According to OFR2, hexagonal Zr5MoC2N4 (P-6m2, hexagonal) has a formation energy from the elements of -1.29 eV atom⁻¹.

At the HSE06 hybrid DFT level, Cu2InGaSe2Te2 (C2) (+3% biaxial strain in the (001) plane, other dimensions held) shows a theoretical E_g of 0.83 eV.

At the r2SCAN meta-GGA level, orthorhombic HfIrSi2 (Pmn2_1, orthorhombic) shows a density of states within about 0.2 eV of the Fermi energy of 0.366 states/eV per atom.

According to HSE06 hybrid DFT, tetragonal SrGeP (P4/nmm, tetragonal) has a formation energy from the elements of -0.68 eV atom⁻¹.

According to HSE06 hybrid DFT, orthorhombic Rh5Sn3 (Cmmm, orthorhombic) has a lowest optical phonon frequency at Γ (imaginary shown as negative) of 81.34 1/cm.

At the HSE06 hybrid DFT level, AlB2P3 (P3m1) (remark: doubtful) shows a theoretical E_g of 0.48 eV.

At the HSE06 hybrid DFT level, rhombohedral TlScTe2 (R3m, rhombohedral) shows a mass per unit volume of 6.547 g/cm3, a mean nearest-neighbour distance of 3.076 angstrom, a lattice parameter a of 4.232 angstrom, a lattice constant c of 24.75 angstrom and a ⟨d_NN⟩ (Sc site, 6-fold coordination) of 2.946 angstrom.

According to SOGGA11, tetragonal silicon(IV) sulfide (I-42d, tetragonal) (+1.6% (110) biaxial strain) has a strain energy per atom of 1.670 meV/atom and a mean in-plane stress σ_∥ (positive = tensile) of 0.798 GPa.

According to HSE06 hybrid DFT, La2C2P4ClF (Pm) has a theoretical E_g of 0.46 eV.

According to r2SCAN meta-GGA, tetragonal V3W2Al (P4/mmm, tetragonal) has a ρλ along the c-axis of 22.67 10⁻¹⁶ Ω m².

At the DFT-LDA level, tetragonal ZnGa2SiN4 (I-42m, tetragonal) shows a theoretical E_g of 2.59 eV.

At the AM05 level, LiAgSe (F-43m) shows a formation energy from the elements of -0.63 eV atom⁻¹.